alpha-Ti (space group P63/mmc), (10-11) top surface, current in that plane and perpendicular to [-12-10], single crystal with fully diffuse surfaces by PBEsol + a Boltzmann size-effect model (remark: not checked against measurements; the lattice has imaginary phonons at 295 K in one or more functionals) => electrical resistivity at T = 295 K for a square cross-section interconnect line with 5 nm width 69.2 μΩ·cm, electrical resistivity at T = 295 K for a square cross-section interconnect line with 10 nm width 58.1 μΩ·cm, electrical resistivity at T = 295 K for a square cross-section interconnect line with 20 nm width 52.7 μΩ·cm
CaCu₂Ge₂ (space group I4/mmm, #139), J ∥ [11̄0] on (111), single crystal, Fuchs-Sondheimer-type diffuse surfaces with p = 0 by r²SCAN + a Boltzmann size-effect model (remark: not checked against measurements; its bulk resistivity comes from a calculation that missed its lab check) => electrical resistivity at T = 295 K for a square cross-section interconnect line with 5 nm width 40.1 μΩ·cm, electrical resistivity at T = 295 K for a square cross-section interconnect line with 10 nm width 25.8 μΩ·cm, electrical resistivity at T = 295 K for a square cross-section interconnect line with 20 nm width 18.6 μΩ·cm
Sc₂RuIn (space group P4/mmm, #123), single-crystalline, (001) top surface, in-plane current with I ⟂ [100], specularity parameter p = 0 at all surfaces by r²SCAN + a Boltzmann size-effect model (remark: not checked against measurements; its bulk resistivity comes from a calculation that missed its lab check) => electrical resistivity at T = 295 K for a square cross-section interconnect line with 5 nm width 36.8 μΩ·cm, electrical resistivity at T = 295 K for a square cross-section interconnect line with 10 nm width 28.3 μΩ·cm, electrical resistivity at T = 295 K for a square cross-section interconnect line with 20 nm width 23.4 μΩ·cm
Ti₃SiC₂ MAX phase, single-crystalline, (101̄1) top surface, in-plane current with I ⟂ [1̄21̄0], specularity parameter p = 0 at all surfaces by r²SCAN + a Boltzmann size-effect model (remark: not checked against measurements; its bulk resistivity comes from a calculation that missed its lab check) => electrical resistivity at T = 295 K for a square cross-section interconnect line with 5 nm width 44.4 μΩ·cm, electrical resistivity at T = 295 K for a square cross-section interconnect line with 10 nm width 34.5 μΩ·cm, electrical resistivity at T = 295 K for a square cross-section interconnect line with 20 nm width 29.1 μΩ·cm
RuSb (space group Pnma, #62), J ∥ [010] on (100), single crystal, Fuchs-Sondheimer-type diffuse surfaces with p = 0 by r²SCAN + a Boltzmann size-effect model (remark: not checked against measurements; its bulk resistivity comes from a calculation that missed its lab check) => electrical resistivity at T = 295 K for a square cross-section interconnect line with 5 nm width 47.1 μΩ·cm, electrical resistivity at T = 295 K for a square cross-section interconnect line with 10 nm width 41.1 μΩ·cm, electrical resistivity at T = 295 K for a square cross-section interconnect line with 20 nm width 38.3 μΩ·cm
PtAg₃ (space group Pm3̄m, #221), J ∥ [101̄] on (111), single crystal, Fuchs-Sondheimer-type diffuse surfaces with p = 0 by r²SCAN + a Boltzmann size-effect model (remark: not checked against measurements; its bulk resistivity comes from a calculation that missed its lab check) => electrical resistivity at T = 295 K for a square cross-section interconnect line with 5 nm width 23.1 μΩ·cm, electrical resistivity at T = 295 K for a square cross-section interconnect line with 10 nm width 12.9 μΩ·cm, electrical resistivity at T = 295 K for a square cross-section interconnect line with 20 nm width 7.77 μΩ·cm
Heusler ScCu2In (space group Fm-3m), (110) top surface, current along [1-10], single crystal with fully diffuse surfaces by r²SCAN + a Boltzmann size-effect model (remark: not checked against measurements; its bulk resistivity comes from a calculation that missed its lab check) => electrical resistivity at T = 295 K for a square cross-section interconnect line with 5 nm width 45.2 μΩ·cm, electrical resistivity at T = 295 K for a square cross-section interconnect line with 10 nm width 28.9 μΩ·cm, electrical resistivity at T = 295 K for a square cross-section interconnect line with 20 nm width 20.9 μΩ·cm
B20 PtAl, J ∥ [101̄] on (111), single crystal, Fuchs-Sondheimer-type diffuse surfaces with p = 0 by r²SCAN + a Boltzmann size-effect model (remark: not checked against measurements; its bulk resistivity comes from a calculation that missed its lab check; leaves out conduction by topological surface states) => electrical resistivity at T = 295 K for a square cross-section interconnect line with 5 nm width 105 μΩ·cm, electrical resistivity at T = 295 K for a square cross-section interconnect line with 10 nm width 63.4 μΩ·cm, electrical resistivity at T = 295 K for a square cross-section interconnect line with 20 nm width 42.3 μΩ·cm
δ-Pd₂Al₃, grain-boundary-free, perfectly rough surfaces (p = 0), orientationally averaged by RPBE + a Boltzmann size-effect model (remark: not checked against measurements; its bulk resistivity comes from a calculation that missed its lab check) => electrical resistivity at T = 295 K for a square cross-section interconnect line with 5 nm width 37.0 μΩ·cm, electrical resistivity at T = 295 K for a square cross-section interconnect line with 10 nm width 22.2 μΩ·cm, electrical resistivity at T = 295 K for a square cross-section interconnect line with 20 nm width 14.7 μΩ·cm, electrical resistivity at T = 295 K for a square cross-section interconnect line with 50 nm width 10.1 μΩ·cm
B19 AuCd, J ∥ [010] on (100), single crystal, Fuchs-Sondheimer-type diffuse surfaces with p = 0 by r²SCAN + a Boltzmann size-effect model (remark: not checked against measurements; its bulk resistivity comes from a calculation that missed its lab check) => electrical resistivity at T = 295 K for a square cross-section interconnect line with 5 nm width 26.0 μΩ·cm, electrical resistivity at T = 295 K for a square cross-section interconnect line with 10 nm width 17.1 μΩ·cm, electrical resistivity at T = 295 K for a square cross-section interconnect line with 20 nm width 12.5 μΩ·cm
Heusler MgNi₂In, grain-boundary-free, perfectly rough surfaces (p = 0), orientationally averaged by r²SCAN+SOC + a Boltzmann size-effect model (remark: not checked against measurements; its bulk resistivity comes from a calculation that missed its lab check) => electrical resistivity at T = 295 K for a square cross-section interconnect line with 5 nm width 22.8 μΩ·cm, electrical resistivity at T = 295 K for a square cross-section interconnect line with 10 nm width 14.9 μΩ·cm, electrical resistivity at T = 295 K for a square cross-section interconnect line with 20 nm width 10.8 μΩ·cm, electrical resistivity at T = 295 K for a square cross-section interconnect line with 50 nm width 8.24 μΩ·cm
Pd5ZnP (space group P4/mmm), averaged over orientations, single crystal with fully diffuse surfaces by RPBE + a Boltzmann size-effect model (remark: not checked against measurements; its bulk resistivity comes from a calculation that missed its lab check) => electrical resistivity at T = 295 K for a square cross-section interconnect line with 5 nm width 47.3 μΩ·cm, electrical resistivity at T = 295 K for a square cross-section interconnect line with 10 nm width 30.4 μΩ·cm, electrical resistivity at T = 295 K for a square cross-section interconnect line with 20 nm width 21.9 μΩ·cm, electrical resistivity at T = 295 K for a square cross-section interconnect line with 50 nm width 16.9 μΩ·cm
Pt₂CuIn (space group P4/mmm, #123), J ∥ [101̄] on (111), single crystal, Fuchs-Sondheimer-type diffuse surfaces with p = 0 by r²SCAN + a Boltzmann size-effect model (remark: not checked against measurements; its bulk resistivity comes from a calculation that missed its lab check) => electrical resistivity at T = 295 K for a square cross-section interconnect line with 5 nm width 37.9 μΩ·cm, electrical resistivity at T = 295 K for a square cross-section interconnect line with 10 nm width 22.4 μΩ·cm, electrical resistivity at T = 295 K for a square cross-section interconnect line with 20 nm width 14.6 μΩ·cm
Cu2ScAl (space group Fm-3m), averaged over orientations, single crystal with fully diffuse surfaces by PBEsol + a Boltzmann size-effect model (remark: not checked against measurements; its bulk resistivity comes from a calculation that missed its lab check) => electrical resistivity at T = 295 K for a square cross-section interconnect line with 5 nm width 38.9 μΩ·cm, electrical resistivity at T = 295 K for a square cross-section interconnect line with 10 nm width 26.1 μΩ·cm, electrical resistivity at T = 295 K for a square cross-section interconnect line with 20 nm width 19.7 μΩ·cm, electrical resistivity at T = 295 K for a square cross-section interconnect line with 50 nm width 15.9 μΩ·cm
θ-TaN (space group P6̄m2, #187), J ∥ [0001] on (112̄0), single crystal, Fuchs-Sondheimer-type diffuse surfaces with p = 0 by r²SCAN + a Boltzmann size-effect model (remark: not checked against measurements; its bulk resistivity comes from a calculation that missed its lab check) => electrical resistivity at T = 295 K for a square cross-section interconnect line with 5 nm width 868 μΩ·cm, electrical resistivity at T = 295 K for a square cross-section interconnect line with 10 nm width 471 μΩ·cm, electrical resistivity at T = 295 K for a square cross-section interconnect line with 20 nm width 268 μΩ·cm
hcp Ca (space group P6₃/mmc, #194), single-crystalline, (0001) top surface, in-plane current with I ⟂ [112̄0], specularity parameter p = 0 at all surfaces by r²SCAN + a Boltzmann size-effect model (remark: not checked against measurements) => electrical resistivity at T = 295 K for a square cross-section interconnect line with 5 nm width 41.8 μΩ·cm, electrical resistivity at T = 295 K for a square cross-section interconnect line with 10 nm width 25.9 μΩ·cm, electrical resistivity at T = 295 K for a square cross-section interconnect line with 20 nm width 17.5 μΩ·cm